Computed values

* Nb4C2PS (P-6m2), (0001) in-plane biaxial strain of -1.2%: SevenNet-l3i5 (machine-learned potential) energy relative to the unstrained cell 2.594 meV/atom, mean in-plane stress, positive in tension -2.524 GPa
* Pb2ZrTiO6 (I4/m), +2% biaxial strain parallel to (110), zero out-of-plane strain: PET-OMat-S (machine-learned potential) energy relative to the unstrained cell 12.13 meV/atom, mean in-plane stress, positive in tension 6.804 GPa
* Ag3PS4 (Pmn21), +2.4% biaxial strain in the (001) plane: SevenNet-0 (machine-learned potential) energy relative to the unstrained cell 5.047 meV/atom, mean in-plane stress, positive in tension 1.286 GPa
* MnSiO4 (Cmmm), (001) in-plane biaxial strain of -0.5%: SevenNet-0 (machine-learned potential) energy relative to the unstrained cell 0.548 meV/atom, mean in-plane stress, positive in tension -2.010 GPa
* MgZn5O6 (P31m), -2.25% biaxial strain in the (0001) plane, other dimensions held: rigid-ion Morse (force field) energy relative to the unstrained cell 13.43 meV/atom, mean in-plane stress, positive in tension -8.609 GPa
* PdAu (R-3m), +2.25% biaxial strain parallel to (0001), zero out-of-plane strain: SevenNet-l3i5 (machine-learned potential) energy relative to the unstrained cell 15.66 meV/atom, mean in-plane stress, positive in tension 6.246 GPa
* AgCu2Al3 (P2/m), [100], [010] shear strain component = +1.5%: EAM (force field) (remark: doubtful: it relaxed to a cell whose proportions differ from the given one's by over 8%) energy relative to the unstrained cell 0.475 meV/atom, shear stress 0.656 GPa
* Ba4HfZrTi2O12 (I4/mmm), +1% biaxial strain parallel to (001), zero out-of-plane strain: PET-OMat-S (machine-learned potential) energy relative to the unstrained cell 3.243 meV/atom, mean in-plane stress, positive in tension 3.587 GPa
* In3Ga2AlAs6 (P-4m2), +2.4% uniaxial strain along [100]: GGA-PBEsol energy relative to the unstrained cell 3.713 meV/atom, uniaxial stress, positive in tension 1.935 GPa
* TiNbCo4 (F-43m), (111) in-plane biaxial strain of +3.6%: MACE-MPA-0 (machine-learned potential) energy relative to the unstrained cell 27.83 meV/atom, mean in-plane stress, positive in tension 9.363 GPa
* SrPbRu2O6 (Amm2), (001) in-plane biaxial strain of +2.4%: MACE-MPA-0 (machine-learned potential) energy relative to the unstrained cell 9.535 meV/atom, mean in-plane stress, positive in tension 5.056 GPa
* Li3Co2VO6 (C2/m), -2% [010] uniaxial strain: SevenNet-l3i5 (machine-learned potential) energy relative to the unstrained cell 1.570 meV/atom, uniaxial stress, positive in tension -2.949 GPa
* Nb4As3P (C2), -0.8% biaxial strain in the (010) plane: GGA-PBEsol energy relative to the unstrained cell 2.444 meV/atom, mean in-plane stress, positive in tension -2.818 GPa
* BaSrNb2O6 (P4/mmm), (001) in-plane biaxial strain of -0.75%: MACE-MPA-0 (machine-learned potential) energy relative to the unstrained cell 1.727 meV/atom, mean in-plane stress, positive in tension -2.707 GPa
* β-quartz SiO2, (11-20) in-plane biaxial strain of +1%: BKS (force field) energy relative to the unstrained cell 2.015 meV/atom, mean in-plane stress, positive in tension 2.309 GPa
* BaCu2O2 (I41/amd), -4.5% biaxial strain parallel to (100), zero out-of-plane strain: CHGNet 0.3.0 (machine-learned potential) energy relative to the unstrained cell 43.73 meV/atom, mean in-plane stress, positive in tension -10.99 GPa
* Ge3Si (P-6m2), -1% uniaxial strain along [0001]: GFN1-xTB (tight binding) energy relative to the unstrained cell 0.887 meV/atom, uniaxial stress, positive in tension -1.199 GPa
* Cd2Zn3S3Se2 (R3m), +3% uniaxial strain along [0001], other dimensions held: r²SCAN energy relative to the unstrained cell 7.148 meV/atom, uniaxial stress, positive in tension 3.467 GPa
* PtO2, two-dimensional crystal, biaxially strained in plane by +0.8%: GGA-PBEsol energy relative to the unstrained cell 1.742 meV/atom, mean in-plane stress, positive in tension 1.433 N/m
* Ga8TeSe7 (P3m1), (0001) in-plane biaxial strain of -0.8%: PET-OMat-S+D3(BJ) (machine-learned potential) energy relative to the unstrained cell 1.066 meV/atom, mean in-plane stress, positive in tension -0.867 GPa
* AgCu2Sn (Pmn21), (001) in-plane biaxial strain of -0.5%: GGA-PBEsol (remark: doubtful) energy relative to the unstrained cell 0.458 meV/atom
* Cd4Se3S (P-43m), +0.5% biaxial strain in the (001) plane: GGA-PBE energy relative to the unstrained cell 0.093 meV/atom, mean in-plane stress, positive in tension 0.208 GPa
* Cs2AlGaS4 (C2), +2.4% biaxial strain parallel to (001), zero out-of-plane strain: PET-OMat-S (machine-learned potential) energy relative to the unstrained cell 2.878 meV/atom, mean in-plane stress, positive in tension 0.543 GPa
* K3As (Fm-3m), +1% biaxial strain in the (110) plane: PET-OMat-S (machine-learned potential) energy relative to the unstrained cell 0.607 meV/atom, mean in-plane stress, positive in tension 0.279 GPa
* HfSe2, sheet, -0.5% biaxial strain in its plane: BLYP energy relative to the unstrained cell 0.710 meV/atom, mean in-plane stress, positive in tension -0.510 N/m
* Sc5AlN6 (C2/m), +0.5% [100] uniaxial strain: MACE-MPA-0 (machine-learned potential) energy relative to the unstrained cell 0.299 meV/atom, uniaxial stress, positive in tension 1.728 GPa
* CdHgZnS3 (P3m1), (0001) in-plane biaxial strain of -3.6%: GGA-PBEsol energy relative to the unstrained cell 20.39 meV/atom, mean in-plane stress, positive in tension -3.846 GPa
* In2NP (R3m), (0001) in-plane biaxial strain of +2%: GGA-PBE energy relative to the unstrained cell 7.259 meV/atom, mean in-plane stress, positive in tension 2.772 GPa
* HfNbTi2O8 (Cm), +0.75% biaxial strain in the (001) plane: GGA-PBEsol energy relative to the unstrained cell 1.318 meV/atom, mean in-plane stress, positive in tension 2.507 GPa
* BaZrIn6 (P4/mmm), +1% [001] uniaxial strain: PET-MAD-S 1.6 (machine-learned potential) energy relative to the unstrained cell 0.457 meV/atom, uniaxial stress, positive in tension 0.584 GPa
* LaLuAl2O6 (R32), under uniaxial strain of +2% in the [0001] direction, other dimensions fixed: MACE-MPA-0+D3(BJ) (machine-learned potential) energy relative to the unstrained cell 4.758 meV/atom, uniaxial stress, positive in tension 7.147 GPa
* cuprite-type Ag2O, (001) in-plane biaxial strain of -1.6%: GGA-PBEsol energy relative to the unstrained cell 0.023 meV/atom, mean in-plane stress, positive in tension -0.072 GPa